Calculated properties

HISS gives monoclinic Ag4SnSiS6 (Cm, No. 8) (applied [100]–[010] shear of +1.5%) a computed band gap of 1.49 eV. r2SCAN meta-GGA predicts that orthorhombic Ag2Ga2Se3S (Fmm2, No. 42) has a computed band gap of 0.59 eV. r2SCAN meta-GGA gives monoclinic AuIn4P2 (C2/m, No. 12) a computed band gap of 0.00 eV. HSE06 hybrid DFT gives NaLi3PtO4 (P1) (Cm order with 38% unlike pairs) a computed band gap of 1.53 eV. DSH gives triclinic C6H12N2PdS4 (P-1, No. 2) ((100) biaxial strain, ε = -1%) a computed band gap of 4.89 eV. HSE06 hybrid DFT gives trigonal Mo2SnS6 (P-3m1, No. 164) a computed band gap of 0.00 eV. HSE06 hybrid DFT predicts that Ga5Al3As8 (R3m) (+1% uniaxial strain along [11-20]) has a computed band gap of 1.57 eV. HSE06 hybrid DFT predicts that Sc3CoGa3Ge2 (P-62m) (-1.5% uniaxial strain along [1-100]) has a computed band gap of 0.00 eV. optPBE-vdW predicts that orthorhombic Ta6CN5 (Amm2, No. 38) has a computed band gap of 0.00 eV. evGW0@r2SCAN gives orthorhombic C4H11NO2S (Pmn21, No. 31) a computed band gap of 9.34 eV. HSE06 hybrid DFT predicts that monoclinic Sn2TiTe2Se4 (C2/m, No. 12) ((001) biaxial strain, ε = -2%) has a computed band gap of 0.00 eV. WC gives orthorhombic PbZrF6 (Cmme, No. 67) a computed band gap of 5.03 eV. mBJ predicts that rhombohedral Sb2Te3 (R-3c, No. 167) has a computed band gap of 0.00 eV. When Sb2Te3 (R-3m) is measured, the band gap is 0.3 eV (300 K). PBEsol+DMFT gives cubic Zr2Co6B (Fm-3m, No. 225) a computed band gap of 0.00 eV. BLYP gives tetragonal Nb5W4 (I4/mmm, No. 139) ((001) biaxial strain, ε = -0.5%) a computed band gap of 0.00 eV. r2SCAN meta-GGA gives trigonal Ga3AlN2As2 (P3m1, No. 156) a computed band gap of 0.00 eV. TASK predicts that W2CrS4Se2 (P3m1) has a computed band gap of 0.78 eV. MVS predicts that tetragonal CoNi2Zn (P4mm, No. 99) has a computed band gap of 0.00 eV. TM gives YSiNO2 (Imma) a computed band gap of 2.50 eV. HSE06 hybrid DFT gives Cu2HgSnTe4 (I-42m) (+2.4% uniaxial strain along [001], other dimensions held) a computed band gap of 0.29 eV. PBEsol+DMFT predicts that Rh (Fm-3m) (-2% biaxial strain in the (110) plane) has a computed band gap of 0.00 eV. As measured, unstrained Rh (Fm-3m) has a band gap of 0 eV (a metal, no gap). PBEsol0 gives PbSe2 (Pbcn) a computed band gap of 1.10 eV. HSEsol predicts that Pd5PbSb (P4/mmm) has a computed band gap of 0.00 eV. WC predicts that CoHfF6 (R-3) has a computed band gap of 0.00 eV.